Calculated properties

Formula, System, Functional, Distance between the Ir-Ir neighbours that the load stretches most (at 0% strain) [Å], "Radius of the largest cavity at a strain of 0%, from its centre to the nearest nucleus [Å]"
Σ11 (113)[1-10] symmetric tilt grain boundary in fcc Ir, "pulled along its normal at 0 K with the lateral lattice held, 22-site bicrystal 2.7 Å across at its narrowest with boundaries 13 Å apart, 450 eV cutoff, strain counted from the clean bicrystal's length", r2SCAN meta-GGA, 2.59, 2.0